{"compound": "TiSi3O8", "space_group": "P3m1", "method": "HSE", "calculated band gap Eg [eV]": 6.13}